Computed values

Compound, Space group, System, Method, Result, measured
NaCuMnSe2, Cm, -, DFT-HSE06, theoretical widest gap near the Fermi level 1.776 eV; theoretical gap between filled and empty levels 1.776 eV; largest spin moment on one atom 4.386 μB, -
ordered LiTa₀.₅Nb₀.₅O₃, No. 25, "substitutional sulfur impurity at the oxygen site (S_O) (next to 1 Nb), substitution level 1/18", DFT-HSE06, theoretical widest gap near the Fermi level 2.259 eV; theoretical gap between filled and empty levels 2.259 eV, -
6H-ZnS, P63mc, "Ge substituting for Zn (site 2 of 3), 1 in 18", CAM-B3LYP, theoretical widest gap near the Fermi level 4.729 eV; theoretical gap between filled and empty levels 4.729 eV, "undoped ZnS (6H, P63mc): band gap = 3.84 eV"
ordered Cd₀.₈₇₅Zn₀.₁₂₅Se₀.₆₂₅Te₀.₃₇₅, No. 156, "neutral tellurium vacancy (V_Te) (site 3 of 3), supercell of 48 atoms", DFT-HSE06, theoretical widest gap near the Fermi level 1.012 eV; theoretical gap between filled and empty levels 1.012 eV, -